With r2SCAN, we obtain for V_O + 2 F near the amorphous SiO2/amorphous InGaZnO4 interface, model 2 (5.7 Å into the amorphous SiO2 from interface 2) (remark: one site in one model; not checked against measurements) an energy required to remove 2 F as free atoms, with the charge staying at 0 of 12.25 eV, an energy released on binding 2 free F atoms, for E_F = E_VBM of amorphous InGaZnO4 of 8.75 eV, a total detachment energy of 2 F to free atoms, Fermi level at midgap of amorphous InGaZnO4 of 10.26 eV and a total binding energy with respect to 2 isolated F atoms (positive = stable), Fermi level at the a-InGaZnO4 conduction band edge of 11.77 eV.

Calculations on O-deficient site (V_O) with 2 F added, close to the a-HfO2/a-In3GaZn2O8 interface (0.1 Å into the amorphous HfO2 from interface 1) with HISS (remark: one site in one model; a lower structure may be missing; not checked against measurements) yield an energy released on binding 2 free F atoms, for E_F = E_VBM of amorphous In3GaZn2O8 of 4.25 eV, a total detachment energy of 2 F to free atoms, Fermi level at midgap of amorphous In3GaZn2O8 of 6.58 eV and a total binding energy with respect to 2 isolated F atoms (positive = stable), Fermi level at the a-In3GaZn2O8 conduction band edge of 9.77 eV.

Calculations on O-deficient site (V_O) with 2 F added, close to the a-HfO2/a-InGa3Zn2O8 interface (5.8 Å into the amorphous HfO2 from interface 1) with HISS (remark: one site in one model; a lower structure may be missing; not checked against measurements) yield an energy released on binding 2 free F atoms, for E_F = E_VBM of amorphous InGa3Zn2O8 of 2.46 eV, a total detachment energy of 2 F to free atoms, Fermi level at midgap of amorphous InGa3Zn2O8 of 6.27 eV and a total binding energy with respect to 2 isolated F atoms (positive = stable), Fermi level at the a-InGa3Zn2O8 conduction band edge of 10.08 eV.

Calculations on O-deficient site (V_O) with 2 F added, close to the a-Al2O3/a-InGaZnO4 interface (0.7 Å into the amorphous InGaZnO4 from interface 2) with HISS (remark: one site in one model; a lower structure may be missing; not checked against measurements) yield an energy required to remove 2 F as free atoms, with the charge staying at +2 of 7.50 eV, an energy released on binding 2 free F atoms, for E_F = E_VBM of amorphous InGaZnO4 of 7.50 eV, a total detachment energy of 2 F to free atoms, Fermi level at midgap of amorphous InGaZnO4 of 7.50 eV and a total binding energy with respect to 2 isolated F atoms (positive = stable), Fermi level at the a-InGaZnO4 conduction band edge of 10.80 eV.

With HSE06, we obtain for O-deficient site (V_O) with 2 F added, close to the a-HfO2/a-In2O3 interface (0.6 Å into the amorphous In2O3 from interface 1) (remark: one site in one model; a lower structure may be missing; not checked against measurements) an energy required to remove 2 F as free atoms, with the charge staying at +2 of 6.18 eV, an energy released on binding 2 free F atoms, for E_F = E_VBM of amorphous In2O3 of 6.18 eV, a total detachment energy of 2 F to free atoms, Fermi level at midgap of amorphous In2O3 of 6.39 eV and a total binding energy with respect to 2 isolated F atoms (positive = stable), Fermi level at the a-In2O3 conduction band edge of 8.43 eV.

Calculations on an O vacancy with added 2 F near the interface of amorphous Al2O3 on bixbyite In2O3(001) (2.4 Å into the bixbyite In2O3 from interface 1) with HSE06 (remark: one site in one model; not checked against measurements) yield an energy required to remove 2 F as free atoms, with the charge staying at 0 of 9.13 eV, a binding energy (positive if bound) relative to 2 free F atoms (Fermi level at the VBM of bixbyite In2O3) of 3.58 eV, a binding energy (positive if bound) relative to 2 free F atoms (Fermi level at mid-gap of bixbyite In2O3) of 6.19 eV and a binding energy (positive if bound) relative to 2 free F atoms (Fermi level at the CBM of bixbyite In2O3) of 8.79 eV.